Task: estimate the PET-MAD-S 1.6 (machine-learned potential) result for Ca2Mg2CuSe5 (#44).
Answer: formation energy per atom -1.43 eV atom⁻¹

Task: estimate the PET-OMat-S (machine-learned potential) result for LiCuIn4AsPS4 (#31).
Answer: isotropic aggregate V_S 2.311 km s⁻¹ and elastic Debye temperature θ_D 265.7 K

Q: What does HSE06 give for RhPt5Pd4(110) surface (#123) (7.8 Å thick film)?
A: The theoretical energy band gap is 0.00 eV.

Q: What does mBEEF give for ZrMnPt2(100) surface (#139) (12.0 Å thick film)?
A: The net spin moment is 1.04 Bohr magnetons per atom.

Q: What does MACE-MPA-0 (machine-learned potential) give for the (010) surface of Ru2CuAl3 (Cmmm) (6.2 Å film)?
A: The surface energy per unit area is 1.91 J m-2.

Task: estimate the LDA result for K2AgAuS2 (C2/m).
Answer: theoretical energy band gap 1.85 eV

Q: What does optB88-vdW give for Sn substituting for Al in NiAs-type AlP (P63/mmc) (1 in 36)?
A: The density of states N(E) averaged over approximately E_F ± 0.4 eV is 0.192 states/eV per atom.

Task: estimate the r2SCAN result for GeSiCSn (Pmc21).
Answer: length of lattice vector a 3.743 Å, b 6.480 Å and cell length c 5.981 Å

Q: What does r2SCAN give for a neutral In vacancy (next to 1 N) in In4NP3 (Pmm2) (32-atom cell)?
A: The maximum displacement of a host atom from its unrelaxed position is 0.792 Å.

Q: What does rVV10 give for a sheet of CaOCl (C2/m) (1 layer)?
A: The E_vac − E_CBM is 4.87 eV.

Q: What does MACE-MPA-0 (machine-learned potential) give for a neutral vacant oxygen site (Va_O) in SrPbTeO6 (#149) (27-atom host supercell, chemical potentials taken from the elemental phases)?
A: The E_form is 2.51 eV.

Task: estimate the PBEsol result for a neutral vacant indium site (Va_In) in ScIn (#123) (Sc-rich environment, 32 atoms per supercell).
Answer: E_form 1.18 eV